BaCu2O2 [I41/amd], light: 405, lifetime: 1, gap: HSE06, bands: semilocal
functional: AMSET (on r2SCAN's bands)
μe in the photovoltaic cell: 32.2 cm²/Vs
hole mobility μp in the solar cell: 4.0 cm²/Vs

Bi2Mg10Te7 [P21, monoclinic], light: 520, lifetime: 1, gap: HSE06, bands: semilocal
functional: AMSET (on r2SCAN's bands)
μe in the photovoltaic cell: 25.6 cm²/Vs
hole mobility μp in the solar cell: 4.1 cm²/Vs

Ca2PbTe3 [I4/mmm]
functional: AMSET (on r2SCAN's bands)
μe in the photovoltaic cell: 159.7 cm²/Vs
hole mobility μp in the solar cell: 121.5 cm²/Vs

InGaSeS [R3m, rhombohedral], light: sun, lifetime: 1, gap: HSE06, bands: semilocal
functional: AMSET (on r2SCAN's bands)
μe in the photovoltaic cell: 472.0 cm²/Vs
hole mobility μp in the solar cell: 84.8 cm²/Vs